Simulation summary

According to HSE, S on Si's site in zinc-blende SiGe (F-43m) (an ordered alloy, charge +1, spin 1/2, about Td symmetry, nucleus: Ge with 4 Si at 2.40 Å, 6.69 Å from the atom with the most spin, mean of 12 alike) (remark: the isotropic part lacks core polarization) has an isotropic ⁷³Ge hyperfine coupling a of -2.84 MHz and an axial ⁷³Ge hyperfine coupling b (A∥ = a + 2b) of -0.01 MHz.
According to ωB97X-D3(BJ), the homogeneous gas reaction in which W(CH3)6 and Si2H6 swap ligands to yield WH(CH3)5 and CH3SiH2SiH3 has a W-C distance (reacting bond in the first reactant) of 2.13 Å, a W-C Mayer bond order (reacting bond in the first reactant) of 1.09, a Hirshfeld charge on the W in the first reactant of 0.64 e, a Si-H distance (reacting bond in the second reactant) of 1.49 Å, a Si-H Mayer bond order (reacting bond in the second reactant) of 0.95 and a Hirshfeld charge on the Si at the reaction site in the second reactant of 0.2 e.
At the LAK on r2SCAN geometries level, an O atom (bonded to 2 In and 1 Ga; 3.65 Å from the defect) at interstitial H (charge -1; as a hydroxyl; nearest metals Ga at 2.4 Å, In at 2.5 Å, Ga at 2.5 Å, Zn at 2.6 Å and Zn at 2.6 Å) in amorphous In-Ga-Zn oxide (In:Ga:Zn = 5:1:6) (remark: such values missed their lab check; a learned potential made the glass; it may ionize in a larger cell; metals trap two of the electrons, and in HSE06 such forms are almost never as stable as charge +1; includes a lasting rearrangement of the glass) shows a quadrupole coupling C_Q of ¹⁷O of -4.92 MHz.
At the r²SCAN level, an O atom (of a hydroxyl; neighbours Ga at 1.89 Å (which has 4 O), Zn at 2.15 Å (4 O), Zn at 2.15 Å (5 O); H at 0.977 Å; 0.98 Å from the defect) at interstitial H (charge +1; as a hydroxyl; nearest metals Ga at 2.3 Å, Zn at 2.6 Å, Zn at 2.6 Å, Ga at 3.1 Å and Zn at 3.1 Å) in amorphous ternary oxide containing gallium and zinc in a mole ratio of 2 to 1 (remark: not checked against measurements; a learned potential made the glass; without the cell's charged background, about 0.2 eV higher per unit of positive charge; with the core hole its sign may differ) shows an initial-state O 1s binding-energy shift (relative to its element's mean in the defect-free film) of 1.22 eV and an initial-state O 1s binding-energy shift (relative to the same atom without the defect) of 1.86 eV.